compound, system, functional, remark, "minimum removal energy over the sites sampled, any ligands coming from the surface [eV]"
"H-terminated Si(111) surface, one H atop each top Si atom, after I substitution of 0.9 H nm⁻²", "removal of one surface atom as SiI(g), 1.15 nm² cell", RPBE//r²SCAN+rVV10, not checked against measurements; an upper bound, 5.17
"initially bare wurtzite ZnO(10-10), after adsorbing 11.9 H per nm²", "removal of one surface atom as H2O(g), 1.34 nm² cell", r²SCAN+rVV10, not checked against measurements; an upper bound, 1.79
initially bare bixbyite In₂O₃(111) surface at an adsorbed HF coverage of 3.4 nm⁻², "removal of one surface atom as InF3(g), 1.78 nm² cell", rev-vdW-DF2//r²SCAN+rVV10, "not checked against measurements; a rebuilt layer, which a real surface needn't reach; an upper bound", 4.74
"HBr-adsorbed AlN(101̄0) (surface density 9.7 HBr nm⁻², no preadsorbed species)", "removal of one surface atom as NH3(g), 0.93 nm² cell", HSE06//r²SCAN+rVV10, "not checked against measurements; a rebuilt layer, which a real surface needn't reach; an upper bound", 2.99
"initially bare Mo(110), after adsorbing 10.7 Cl per nm²", "removal of one surface atom as MoCl4(g), 0.84 nm² cell", r²SCAN+rVV10, not checked against measurements; an upper bound, 4.86
"HF-adsorbed InP(110) (surface density 6.1 HF nm⁻², no preadsorbed species)", "removal of one surface atom as InF(g), 1.47 nm² cell", HSE06//r²SCAN+rVV10, not checked against measurements; an upper bound, 3.04
"initially bare Si0.5Ge0.5(100), with buckled dimers (p(2×2)), after adsorbing 4.9 HF per nm²", "removal of one surface atom as SiF3(g), 1.23 nm² cell", r²SCAN+rVV10, "not checked against measurements; a rebuilt layer, which a real surface needn't reach; an upper bound; one random arrangement of the alloy", 3.26
HF-modified α-Al₂O₃(0001) (5.1 molecules/nm² adsorbed on the bare surface), "removal of one surface atom as H2O(g), 1.37 nm² cell", HSE06//r²SCAN+rVV10, "not checked against measurements; a rebuilt layer, which a real surface needn't reach; an upper bound", 2.36
clean NiAl(110) surface after uptake of 13.0 I atoms/nm², "removal of one surface atom as Ni(g), 0.92 nm² cell", RPBE//r²SCAN+rVV10, "not checked against measurements; a rebuilt layer, which a real surface needn't reach; an upper bound", 2.52
"I adsorbed on clean Cu(111), coverage 9.1 nm⁻²", "removal of one surface atom as CuI2(g), 0.66 nm² cell", r²SCAN+rVV10, "not checked against measurements; a rebuilt layer, which a real surface needn't reach; an upper bound", 0.96
"Cl adsorbed on clean W(110), coverage 14.2 nm⁻²", "removal of one surface atom as WCl4(g), 0.85 nm² cell", rev-vdW-DF2//r²SCAN+rVV10, "not checked against measurements; a rebuilt layer, which a real surface needn't reach; an upper bound", 1.06
clean TiN(100) surface after uptake of 16.8 Cl atoms/nm², "removal of one surface atom as TiCl4(g), 0.71 nm² cell", r²SCAN+rVV10, "not checked against measurements; a rebuilt layer, which a real surface needn't reach; an upper bound; the slab may be too thin", 0.53
MoS₂ monolayer with an F adatom density of 5.7 nm⁻², "removal of one surface atom as MoF6(g), 1.40 nm² cell", HSE06//r²SCAN+rVV10, "not checked against measurements; a rebuilt layer, which a real surface needn't reach; an upper bound", -1.64
rearranged NH₂/NH-terminated amorphous Si₃N₄ after replacement of 3.4 NH₂/nm² with F, "removal of one surface atom as SiF4(g), 1.16 nm² cell", rev-vdW-DF2//r²SCAN+rVV10, not checked against measurements; an upper bound; one patch of a glass that a learned potential made, 10.02
"initially bare m-HfO₂(1̄11) at an oxygen replacement density of 3.1 nm⁻², with 2 Cl taking the place of each O", "removal of one surface atom as HfCl4(g), 1.31 nm² cell", r²SCAN+rVV10, not checked against measurements; an upper bound, 6.13
"HF-adsorbed MgO(100) (surface density 5.7 HF nm⁻², no preadsorbed species)", "removal of one surface atom as H2O(g), 1.41 nm² cell", r²SCAN+rVV10, "not checked against measurements; a rebuilt layer, which a real surface needn't reach; an upper bound", 3.88